DFT results

With DFT-LDA, we obtain for a two-dimensional crystal of SnSeTe a density of states within about 0.2 eV of the Fermi level of 0.603 states/eV per atom.

Calculations on the palladium nickel silicide PdNiSi2 [Pmn21] with GGA-PBE (remark: doubtful) yield a density of states within about 0.2 eV of the Fermi level of 0.241 states/eV per atom.

Calculations on PdAuSn8 [C222] (+3.38% shear strain between [001] and [100]) with GGA-PBE (remark: doubtful) yield a density of states within about 0.2 eV of the Fermi level of 0.439 states/eV per atom and an energy relative to the unstrained cell of 2.105 meV/atom.

With GGA-PBE, we obtain for Ta3Ge2Si [P-3m1] a density of states within about 0.2 eV of the Fermi level of 0.653 states/eV per atom.